Calculated properties

DD-PBE0 on HSE06 geometries gives a defect pair of substitutional Al and a Si vacancy (AlSi–VSi) in elemental silicon-I (charge -1, spin 1, about D3d symmetry, nucleus: Si with 4 Si at 2.34 to 2.36 Å, 2.35 Å from the atom with the most spin, mean of 12 alike) (remark: the ground state is unsure; the isotropic part lacks core polarization) an isotropic HFCC of ²⁹Si of -1.77 MHz and a b(²⁹Si) (A∥ = a + 2b) of -1.28 MHz.
PBEsol on HSE06 geometries gives a Cu interstitial (Cuᵢ) in α-quartz silicon(IV) oxide (charge +2, spin 1/2, about C1 symmetry, nucleus: Si with 4 O at 1.57 to 1.69 Å, 2.76 Å from the atom with the most spin, the higher in isotropic coupling's size of 2 such) (remark: the isotropic part lacks core polarization) an isotropic HFCC of ²⁹Si of 5.31 MHz and a b(²⁹Si) (A∥ = a + 2b) of -0.40 MHz.
r²SCAN on HSE06 geometries predicts that C on N's site next to Ge on Si's site in β-Si3N4 (P63/m) (charge 0, spin 1/2, on the N site with 3 Si at a mean 1.73 Å, about Cs symmetry, nucleus: Si with 3 N at 1.73 Å and 1 C at 1.80 Å, 1.8 Å from the atom with the most spin, mean of 2 alike) (remark: the isotropic part lacks core polarization) has an isotropic HFCC of ²⁹Si of 38.2 MHz and a b(²⁹Si) (A∥ = a + 2b) of -1.31 MHz.
HSE06 predicts that a Mg dopant on a Si site (MgSi) in 4H-carborundum (4H polytype, charge +1, spin 3/2, on the quasi-cubic site of Si, about C3v symmetry, nucleus: Si with 4 C at 1.88 to 1.89 Å, 2.93 Å from the atom with the most spin) (remark: the isotropic part lacks core polarization) has an isotropic HFCC of ²⁹Si of -2.88 MHz and a b(²⁹Si) (A∥ = a + 2b) of -0.20 MHz.
HSE06 predicts that an O vacancy (VO) in sinoite (disilicon dinitride oxide) (charge +1, spin 1/2, about Cs symmetry, nucleus: Si with 3 N at 1.69 to 1.70 Å, with the most spin, mean of 2 alike) (remark: this charge is never the stable one; the isotropic part lacks core polarization) has an isotropic HFCC of ²⁹Si of -168 MHz and a b(²⁹Si) (A∥ = a + 2b) of -21.9 MHz.